| formula | space group | system | method | shortest As–As distance [Å] |
|---|---|---|---|---|
| Mn8Al7As | Cmmm | middle pair | r²SCAN | 4.362 |
| Cd3Zn6Se3AsTe5 | P1 | close pair | r²SCAN | 4.095 |
| orthorhombic Hf₂Cu₂Sc₂AsS₇ | Pmc2₁, orthorhombic | far pair | r²SCAN | 6.391 |
| Ge2Si13As | P1 | middle pair | r²SCAN | 3.861 |
| monoclinic Sn₃TiSAsSe₆ | Pm, monoclinic | middle pair | rVV10 | 3.795 |
| monoclinic Co₆Ta₃AsP₅ | C2/m, monoclinic | close pair | r²SCAN | 3.484 |
| triclinic Al₄Cs₄AsTe₇ | P1, triclinic | close pair | HSE | 2.657 |
| monoclinic Bi₃Sb₃O₃AsS₅ | Cm, monoclinic | close pair | r²SCAN+D3(BJ) | 3.927 |
| orthorhombic Ni₁₁AsSi₄ | Amm2, orthorhombic | close pair | r²SCAN | 2.946 |
| Mg6La3Zn3AsP8 | P321 | far pair | HSE | 8.206 |
| triclinic ZnHg₇AsTe₇ | P1, triclinic | close pair | r²SCAN | 4.522 |
| triclinic Ta₉As₂Te₁₆ | P1, triclinic | far pair | r²SCAN+D3(BJ) | 4.652 |